When substitutional carbon on the oxygen site in ordered Hf0.5Zr0.5O2 in Pc (initial O site with Hf×2, Zr×2 at ⟨d⟩ = 2.19 Å, final O site after gaining an electron with Hf×2, Zr×2 at ⟨d⟩ = 2.19 Å, spin moment 0 μB at q = +4, 1 μB at q = +3, metastable configuration for q = +3) is calculated with r²SCAN (remark: it has rearranged away from the named sites; the carrier changes its orbital on the way; from an extrapolated curve; such barriers missed their lab check, and real ones can be far lower), the classical thermal barrier for electron capture from the 1D configuration-coordinate model, starting charge state +4 is 0.00 eV and the activation barrier for capture of an electron at charge +4, Marcus model is 0.01 eV. We ran HSE06 on an O vacancy with 2 N in place of 2 O beside it near the interface of orthorhombic Hf0.5Zr0.5O2(100) on amorphous Al2O3 (0.0 Å into the amorphous Al2O3 from interface 1) (remark: one site in one model; the defect moves or rebonds away from this site) and found that its net spin moment of the cell at charge 0 is 0.00 μB. We ran r2SCAN+rVV10 on a free-standing (110) film of 6 cation layers cut from rutile (P42/mnm) TiO2 (2×1 cell, bare, doped with 1 N for O and 1 F for O per 38 Å² cell, dopants in the second cation layer) (remark: not checked against measurements) and found that its mean change on doping in the bond vectors of cation layer 1, counted from the face near the dopants is 0.03 Å, its mean change on doping in the bond vectors of cation layer 2, counted from the face near the dopants is 0.15 Å, its mean change on doping in the bond vectors of cation layer 3, counted from the face near the dopants is 0.02 Å, its mean change on doping in the bond vectors of cation layer 4, counted from the face near the dopants is 0.01 Å, its mean change on doping in the bond vectors of cation layer 5, counted from the face near the dopants is 0.00 Å and its mean change on doping in the bond vectors of cation layer 6, counted from the face near the dopants is 0.00 Å. We ran DD-r2SCAN on the arsenic-bismuth pair (As_Ge–Bi_Ge) in germanium-I (M_tot = 0 μ_B at q = +2, M_tot = 1 μ_B at q = +1) (remark: one charge is never the lowest (negative U); the pair isn't bound at some charges; from an extrapolated curve; such barriers missed their lab check, and real ones can be far lower) and found that its activation barrier for capture of an electron at charge +2, Marcus model is 0.19 eV and its activation barrier for capture of a hole at charge +1, Marcus model is 0.13 eV. We ran B3LYP-D4/C-PCM on Int2 (Si(GeH3)(OH)2-GeH3 + HF, Si–Ge cleavage, SiGe cluster model, aq.) (6 further explicit waters, etchant at 1 mol/L, associative path; at this point: with the bond broken and a new group on the center) and found that its internuclear distance of the scissile Si–Ge bond to the leaving group is 4.100 Å, its Si-F bond length (entering group) is 1.620 Å and its entering group–reaction centre–leaving group bond angle is 152 degrees. We ran r²SCAN on an In atom (bonded to 6 O; 2.71 Å from the defect) at interstitial H (charge -1; as a hydroxyl; nearest metals Ga at 2.5 Å, Zn at 2.7 Å, In at 2.7 Å, Ga at 3.0 Å and In at 3.0 Å) in amorphous In-Ga-Zn-O (In:Ga:Zn = 1:4:1) (remark: not checked against measurements; a learned potential made the glass; it may ionize in a larger cell; metals trap two of the electrons, and in HSE06 such forms are almost never as stable as charge +1; includes a lasting rearrangement of the glass; without the cell's charged background, about 0.2 eV higher per unit of positive charge; with the core hole its sign may differ) and found that its In 1s BE shift (initial state only) vs. mean In BE of the defect-free film is -0.40 eV and its initial-state chemical shift of the In 1s XPS binding energy from the same atom's defect-free value is -0.10 eV. When the carbon-calcium pair (C_O–Ca_Al) in sapphire (aluminium oxide) (charge -1, spin 1, about C1 symmetry, nucleus: O with 3 Al at 1.81 to 1.98 Å and 1 Ca at 2.27 Å, 2.71 Å from the atom with the most spin) is calculated with HSE06, the p-orbital spin population in the atom's PAW sphere is 0.038 electrons. We ran r2SCAN on HSE06 geometries on the phosphorus-fluorine pair (P_Si–F_i) in 4H-carborundum (4H polytype, charge +1, spin 1/2, on the quasi-cubic site of Si, about C1 symmetry, nucleus: Si with 4 C at 1.87 to 1.89 Å, 4.39 Å from the atom with the most spin) (remark: this charge is never the stable one; the isotropic part lacks core polarization) and found that its ²⁹Si a_iso is -18.0 MHz and its ²⁹Si anisotropic HFCC A_aniso (A∥ = A_iso + 2A_aniso) is -2.91 MHz. When the reactant complex of the gas-phase ligand exchange Rh(MeCp)(chd) + Al(CH3)3 → Rh(CH3)(chd) + Al(MeCp)(CH3)2 (singlet; chd: 1,3-cyclohexadiene) is calculated with ωB97M-V//ωB97X-D3(BJ) (remark: not checked against measurements), the ΔH(298 K) relative to separated reactants is -30.9 kJ mol⁻¹. We ran r2SCAN molecular dynamics on the recoil ejection of S from the surface of GaAs(100)-(2×2), ending in As-S pairs (surface-normal outward recoil, S with 2 S-Ga / 1 S-As bonds to the surface, 0.35 Å below the topmost atom, lateral cell 1.28 nm², 0 K) (remark: not checked against measurements) and found that its minimum recoil energy for ejection is 7.07 eV and its Eth(recoil)/E_removal(frozen atoms) is 1.20. When an arsenic dangling bond with three Ga neighbours plus an added F atom, near the interface of a HfO2 on GaAs(110) stack (lower GaAs (110) face against HfO2, interface 2, 1.1 Å into GaAs) is calculated with HISS (remark: one site in one model; a lower structure may be missing; the passivant doesn't stay bonded at the defect; the defect moves or rebonds away from this site; its depth differs with its charge; the same calculation in HSE06 missed its lab check), the Et − Ev (-1/-2), GaAs is 0.54 eV. When the etch step (*Ge)2(*GeH)Si(OH) + H2O(g) → (*Ge)2Si(OH)2 + *GeH2 (H2O breaking the Si-Ge dimer bond) on Si0.5Ge0.5(100) surface with OH on the Si atom and H on the Ge atom of every dimer, on alternating sides of the dimer row (1.22 nm² slab cell, reaction at the Si with starting bonds of 1.66 Å to O and 2.39, 2.39 and 2.46 Å to Ge, of which the 2.46 Å one is cleaved) is calculated with rev-vdW-DF2//r2SCAN+rVV10 (remark: not checked against measurements; one random arrangement of the alloy), the E_ads = E(surface + reactant) − E(surface) − E(reactant) is -0.58 eV, the E_rxn (product minus isolated reactants) is -0.82 eV and the reaction energy ΔE at the best site identified (product minus isolated reactants) is -0.92 eV.